{"compound": "KSrSb", "space_group": "P4/nmm", "system": "on the lattice of KCaSb", "method": "r2SCAN0", "photon energy at which the absorption coefficient reaches 10 μm⁻¹ [eV]": 3.471, "reflectance R at λ = 589 nm [%]": 17.38, "index of refraction n for 589 nm light": 2.430, "extinction coefficient k at 589 nm": 0.000, "index of refraction n for 193 nm light": 1.168, "extinction coefficient k at 193 nm": 1.678}
{"compound": "K2PbSnBi2", "space_group": "P3m1", "method": "PBEsol", "formation energy [eV atom⁻¹]": -0.24}
{"compound": "PbZrO3", "space_group": "#11", "system": "at p = 4 GPa", "experiment": "PbZrO3 (Pbam) at ambient pressure: static permittivity = 110 (antiferroelectric)", "method": "r2SCAN", "static dielectric constant κ": 28.3}
{"compound": "K2AuBr3Cl", "space_group": "#38", "method": "PBEsol", "formation energy [eV atom⁻¹]": -1.21}
{"compound": "BeAlGaTe3Se", "space_group": "#1", "method": "B3LYP+SOC", "shear sound speed (polycrystalline) [km s⁻¹]": 2.309, "elastic-constant Debye temperature T_D [K]": 248.0}
{"compound": "TaCu2", "space_group": "Immm", "method": "r2SCAN", "density of states N(E) averaged over approximately E_F ± 0.2 eV [states/eV per atom]": 0.314, "average band velocity magnitude at E_F [10⁵ m/s]": 5.421, "isotropically averaged Drude plasma energy [eV]": 4.884, "orientation-averaged ρλ product [10⁻¹⁶ Ω m²]": 15.33}
{"compound": "ordered Sn0.5Ge0.5As", "space_group": "#122", "method": "r2SCAN", "remark": "doubtful: it relaxed to a cell whose proportions differ from the given one's by over 8%", "density of states N(E) averaged over approximately E_F ± 0.2 eV [states/eV per atom]": 0.264, "C11 [GPa]": 90.36, "C12 [GPa]": 51.00, "C13 [GPa]": 34.62, "C33 [GPa]": 29.79, "C44 [GPa]": 17.91}
{"compound": "Ba2SeS2", "space_group": "#36", "method": "r2SCAN", "remark": "doubtful", "direction-averaged hole mass m_h (harmonic mean) [m_e]": 0.710}
{"compound": "NbMoVCrC2", "space_group": "#99", "method": "RPA@r2SCAN", "formation energy [eV atom⁻¹]": -0.28}
{"compound": "ordered Mg0.5Zn0.5Lu", "space_group": "#123", "method": "PBEsol+SOC", "computed electronic band gap [eV]": 0.00}
{"compound": "Nb2Se3Te", "space_group": "P-6m2", "method": "LDA", "density of states N(E) averaged over approximately E_F ± 0.4 eV [states/eV per atom]": 0.821}
{"compound": "Sr3AsBr3", "space_group": "#221", "method": "r2SCAN+D3(BJ)", "static dielectric constant κ": 9.2}